Calculated properties

Al1 Fe5 S8 (space group F-43m)
functional: GGA-PBEsol
mass per unit volume: 4.68 g/cm^3
energy relative to competing phases: 116 meV per atom
D(E_F): 0.53 per eV per atom

Ge1 Li1 Mg2 P3 (space group Cc)
functional: r²SCAN
mass per unit volume: 2.55 g/cm^3
energy relative to competing phases: 69 meV per atom
E_coh: 3.27 eV atom⁻¹

Cd2SbAs (space group Pca21)
functional: r2SCAN+rVV10
mass per unit volume: 6.70 g/cm^3
energy relative to competing phases: 5 meV per atom
E_coh: 2.24 eV atom⁻¹

Ba1 K2 Ni1 O8 V2 (space group P-3m1)
functional: r2SCAN+rVV10
mass per unit volume: 4.29 g/cm^3
energy relative to competing phases: -16 meV per atom
E_coh: 5.53 eV atom⁻¹

Ca1 In1 Na1 Pb1 Se4 (space group Imma)
functional: r²SCAN
mass per unit volume: 5.67 g/cm^3
energy relative to competing phases: 62 meV per atom
E_coh: 3.50 eV atom⁻¹

Cu3 Ge18 O32 (space group Cm)
functional: r²SCAN
mass per unit volume: 6.26 g/cm^3
energy relative to competing phases: 41 meV per atom
E_coh: 4.86 eV atom⁻¹
D(E_F): 0.05 per eV per atom

Ge5 N8 Zn2 (space group Pmn2_1)
functional: r²SCAN
mass per unit volume: 5.75 g/cm^3
energy relative to competing phases: 74 meV per atom
E_coh: 4.23 eV atom⁻¹

Hf4Be2GeSiTe2 (space group Imm2)
functional: r2SCAN+rVV10
mass per unit volume: 9.52 g/cm^3
energy relative to competing phases: -25 meV per atom
E_coh: 5.62 eV atom⁻¹
D(E_F): 0.18 per eV per atom

Na1 Te3 W3 (space group C2/m)
functional: r2SCAN+rVV10
mass per unit volume: 8.44 g/cm^3
energy relative to competing phases: 36 meV per atom
E_coh: 5.10 eV atom⁻¹

Co3 Hf2 Ni1 (space group R-3m)
functional: r²SCAN
mass per unit volume: 12.01 g/cm^3
E_coh: 5.58 eV atom⁻¹
D(E_F): 0.70 per eV per atom

O4 S1 Si1 (space group P2_1/c)
functional: r²SCAN
mass per unit volume: 2.39 g/cm^3
energy relative to competing phases: 88 meV per atom
E_coh: 5.08 eV atom⁻¹

Al1 C1 Y1 (space group Cmcm)
functional: vdW-DF-cx
mass per unit volume: 4.42 g/cm^3
energy relative to competing phases: -17 meV per atom
D(E_F): 0.14 per eV per atom

Ga2GeTe (space group I-42d)
functional: r²SCAN
mass per unit volume: 5.32 g/cm^3
energy relative to competing phases: -19 meV per atom
E_coh: 3.20 eV atom⁻¹

ordered K0.5Li0.5C (space group Pnma)
functional: r2SCAN+rVV10
mass per unit volume: 1.79 g/cm^3
energy relative to competing phases: 78 meV per atom
E_coh: 4.47 eV atom⁻¹

Pt2 Si1 (space group Fm-3m)
functional: r²SCAN
mass per unit volume: 15.03 g/cm^3
energy relative to competing phases: 13 meV per atom
E_coh: 6.08 eV atom⁻¹
D(E_F): 0.66 per eV per atom
lab value: Pt2 Si1 (α, ZrH2 type, I4/mmm): density = 15.196 g/cm³ (at 34 at.% Si, X-ray density)

Na3GaP2 (space group Ibam)
functional: r2SCAN+rVV10
mass per unit volume: 2.51 g/cm^3
energy relative to competing phases: 12 meV per atom
E_coh: 2.78 eV atom⁻¹

Hg1 Se4 Si1 Tl2 (space group I-42m)
functional: r2SCAN+rVV10
mass per unit volume: 7.39 g/cm^3
energy relative to competing phases: -1 meV per atom
E_coh: 3.11 eV atom⁻¹
lab value: density = 7.39 g/cm³ (tetragonal, X-ray density)

Ag2 Cu1 In3 Mg8 (space group P4/mmm)
functional: r²SCAN
mass per unit volume: 4.77 g/cm^3
energy relative to competing phases: 36 meV per atom
E_coh: 2.30 eV atom⁻¹
D(E_F): 0.35 per eV per atom

Ca1 In1 Te2 (space group P-3m1)
functional: vdW-DF-cx
mass per unit volume: 5.53 g/cm^3
energy relative to competing phases: 37 meV per atom
D(E_F): 0.34 per eV per atom

As1 Gd2 O2 (space group P-1)
functional: r²SCAN
mass per unit volume: 7.09 g/cm^3
energy relative to competing phases: 61 meV per atom
E_coh: 6.21 eV atom⁻¹

O6 Sr1 Ta2 (space group P-31m)
functional: r²SCAN
mass per unit volume: 6.98 g/cm^3
energy relative to competing phases: 36 meV per atom
E_coh: 7.12 eV atom⁻¹

B1 Y1 (space group P6/mmm)
functional: r2SCAN+rVV10
mass per unit volume: 4.81 g/cm^3
E_coh: 5.73 eV atom⁻¹
D(E_F): 0.643 per eV per atom

Fe2BeSi3 (space group P-3m1)
functional: r²SCAN
mass per unit volume: 5.60 g/cm^3
E_coh: 4.50 eV atom⁻¹
D(E_F): 0.084 per eV per atom

ordered Ga0.5Al0.5Bi (space group P-4m2)
functional: r²SCAN
mass per unit volume: 6.64 g/cm^3
energy relative to competing phases: 5 meV per atom
E_coh: 2.76 eV atom⁻¹
D(E_F): 0.02 per eV per atom